We ran DFT-PBE on the sodium silver oxide NaAgO in F-43m and found that its total energy with respect to the I4/mmm structure is 308.0 meV/atom.